According to PBEsol, the band of the Ga-O stretch of OH bonded to Ga (the higher in wavenumber of 2 such; one mode per cell) at the reacting site before the step O-H* + MoO2Cl2 → O-MoO2Cl* + HCl on amorphous InGaZnO₄ with a surface OH density of 6.9 nm⁻² (1.2 nm² surface cell) (remark: not checked against measurements; one small patch, and a learned potential made the glass) has an infrared intensity (per cell, field normal to the surface) of 23 km/mol.

At the r2SCAN ΔSCF on r2SCAN+rVV10 geometries level, a C atom (bonded to O and Co; C-O 1.18 Å, C-Co 1.67 Å) of intact adsorbed CoCp(CO)2 on fluorinated monoclinic HfO2(-111), with 18.3 F per nm² (coverage 0.76 per nm²) (remark: not checked against measurements; the surface is metastable, as it has a lower form; a bond of the surface opens; less sure, as electrons probably drifted into a level that the hole pulls down) shows a core-level C 1s binding-energy shift (relative to C bonded to O and Co in gaseous CoCp(CO)2) of 0.30 eV and a final-state (screening) part of the C 1s shift (relative to C bonded to O and Co in gaseous CoCp(CO)2) of -1.35 eV.